InAl2NAs2 (space group Imm2), -0.75% biaxial strain in the (100) plane / DFT-PBEsol / strain-induced change in total energy 1.205 meV per atom / avg. in-plane stress (+ = tension) -1.327 GPa